| crystal | space group | functional | result |
|---|---|---|---|
| TiNiTeO6 | No. 163 | r2SCAN+U | largest altermagnetic band splitting 0.11 eV; E(lowest non-altermagnetic order) − E(lowest altermagnetic order) 0.9 meV per magnetic atom |
| V2F7 | No. 15 | r2SCAN+U | largest altermagnetic band splitting 0.12 eV; average altermagnetic (AM) splitting of opposite-spin bands 0.028 eV; E(lowest non-altermagnetic order) − E(lowest altermagnetic order) 0.8 meV per magnetic atom |